orthorhombic AgB$_3$O$_5$ (Pna2$_1$, No. 33); r²SCAN with spin–orbit coupling; valence spin splitting 0.00 meV; conduction spin splitting 0.00 meV
tetragonal Sr$_2$MgIr$_4$Sb$_3$ (P-4m2, No. 115); r2SCAN meta-GGA; interband ε2 (3 eV) 9.1; interband ε2 (5 eV) 5.7